First-principles data

[DFT-HSE06] monoclinic ZrO2 [P21/c], Cl on O's site, on the O site with 3 Zr neighbours at a mean 2.09 Å, net spin 1 μB at charge +2 and 0 μB at charge +1 (remark: one charge is never the lowest (negative U); such values missed their lab check): effective phonon energy ħΩ in charge state +2, along the +2/+1 configuration coordinate = 27 meV, Franck–Condon relaxation energy in charge state +1 after a vertical transition from charge state +2 = 1.42 eV, Huang–Rhys factor on the q = +1 potential energy surface, starting from the q = +2 structure = 40, effective phonon energy ħΩ in charge state +1, along the +2/+1 configuration coordinate = 31 meV, emission bandwidth at 0 K for electron capture by a center of charge +2 = 0.57 eV